Simulation summary

PBEsol run on tetragonal C1 N2 Nb2 Zr1 (I4/mmm) finished: near-Fermi-level density of states (DOS, window half-width ≈ 0.2 eV) = 0.422 states/eV per atom, G_VRH = 162.6 GPa, E_Hill = 411.8 GPa, elastic tensor component C11 = 493.6 GPa, elastic tensor component C12 = 264.9 GPa, elastic tensor component C13 = 111.3 GPa
PBEsol run on trigonal As1 In3 Sb2 (P3m1) finished: near-Fermi-level density of states (DOS, window half-width ≈ 0.2 eV) = 0.048 states/eV per atom, G_VRH = 21.71 GPa, E_Hill = 56.32 GPa, elastic tensor component C11 = 78.99 GPa, elastic tensor component C12 = 31.83 GPa, elastic tensor component C13 = 27.19 GPa
SCAN run on tetragonal In1 Ta3 (P4/mmm) finished: near-Fermi-level density of states (DOS, window half-width ≈ 0.2 eV) = 0.536 states/eV per atom, average v_F = 3.973 10⁵ m/s
LDA run on orthorhombic Ag3 Au1 La2 (Pmm2) finished: near-Fermi-level density of states (DOS, window half-width ≈ 0.2 eV) = 0.830 states/eV per atom
HSE06 run on tetragonal Ga1 Zn2 Zr1 (P4/mmm) finished: near-Fermi-level density of states (DOS, window half-width ≈ 0.2 eV) = 0.255 states/eV per atom, average v_F = 7.670 10⁵ m/s
HSE12 run on WAgGa (P4/nmm) finished: near-Fermi-level density of states (DOS, window half-width ≈ 0.2 eV) = 0.232 states/eV per atom
HSE06 run on orthorhombic tantalum digermanide (Fddd) finished: near-Fermi-level density of states (DOS, window half-width ≈ 0.2 eV) = 0.231 states/eV per atom
r²SCAN run on orthorhombic Au3 Zn2 (Immm), lattice parameters set to Au3Cu2 values finished: near-Fermi-level density of states (DOS, window half-width ≈ 0.2 eV) = 0.240 states/eV per atom
mBEEF run on tetragonal Fe1 Ir1 Si2 (P4/mmm) finished: near-Fermi-level density of states (DOS, window half-width ≈ 0.2 eV) = 0.427 states/eV per atom, average v_F = 5.099 10⁵ m/s
r²SCAN run on orthorhombic Nb6 Ti1 Zr2 (Fmmm) finished: near-Fermi-level density of states (DOS, window half-width ≈ 0.2 eV) = 1.500 states/eV per atom
MS-B86bl run on tetragonal Cu1 P2 Zr1 (P4/nmm) (remark: doubtful: the average over energy may be far from the value at the Fermi level itself, and can even change the other way) finished: near-Fermi-level density of states (DOS, window half-width ≈ 0.2 eV) = 0.320 states/eV per atom
r²SCAN+SOC run on Ti6PtPd (Pm-3) finished: near-Fermi-level density of states (DOS, window half-width ≈ 0.2 eV) = 1.213 states/eV per atom
BLYP run on Pd5Ge (C2/m) finished: near-Fermi-level density of states (DOS, window half-width ≈ 0.2 eV) = 0.657 states/eV per atom
HSE06 run on hexagonal titanium disilicide (P6_422) finished: near-Fermi-level density of states (DOS, window half-width ≈ 0.2 eV) = 0.306 states/eV per atom
r²SCAN run on orthorhombic Al1 Ga2 Mo3 Sb3 (Fmm2), (100) biaxial strain, ε = -2.4% finished: near-Fermi-level density of states (DOS, window half-width ≈ 0.2 eV) = 0.096 states/eV per atom, E(ε) − E(0) = 25.16 meV/atom, mean in-plane stress (negative in compression) = -10.43 GPa
optB86b-vdW run on tetragonal C1 Mg1 Sc2 Sn1 (P4/mmm) finished: near-Fermi-level density of states (DOS, window half-width ≈ 0.2 eV) = 0.143 states/eV per atom
BEEF-vdW run on orthorhombic As4 Ca3 Pd1 (Immm) (remark: doubtful) finished: near-Fermi-level density of states (DOS, window half-width ≈ 0.2 eV) = 0.312 states/eV per atom
WC run on rhombohedral P2 Y1 Zr1 (R-3m) finished: near-Fermi-level density of states (DOS, window half-width ≈ 0.2 eV) = 0.400 states/eV per atom, average v_F = 6.061 10⁵ m/s
LDA run on BaInPdCd (R3m) finished: near-Fermi-level density of states (DOS, window half-width ≈ 0.2 eV) = 0.618 states/eV per atom, average v_F = 4.416 10⁵ m/s
r²SCAN run on cubic Sn1 Te4 Zn3 (P-43m) finished: near-Fermi-level density of states (DOS, window half-width ≈ 0.2 eV) = 0.147 states/eV per atom
rMS-RPBEl run on rhombohedral Ba2 Rh2 Zn1 (R-3m) (remark: doubtful) finished: near-Fermi-level density of states (DOS, window half-width ≈ 0.2 eV) = 0.603 states/eV per atom
r²SCAN+rVV10 run on tetragonal P2 Ru2 Y1 (I4/mmm), lattice parameters set to ScRu2P2 values finished: near-Fermi-level density of states (DOS, window half-width ≈ 0.2 eV) = 0.336 states/eV per atom
PBEsol run on orthorhombic Ga1 La1 Zn1 (Imm2) finished: near-Fermi-level density of states (DOS, window half-width ≈ 0.2 eV) = 0.540 states/eV per atom, G_VRH = 42.50 GPa, E_Hill = 103.8 GPa, direction-averaged ω_p = 2.200 eV, directionally averaged resistivity–mean free path product = 34.56 10⁻¹⁶ Ω m², ν_VRH = 0.221
HSE06 run on Hf2VCN2 (Imm2) (remark: not the ground state; doubtful) finished: near-Fermi-level density of states (DOS, window half-width ≈ 0.2 eV) = 0.364 states/eV per atom